Σ41 (910)[001] symmetric tilt grain boundary in fcc Ir | r2SCAN | shortest Ir-Ir distance 2.32 Å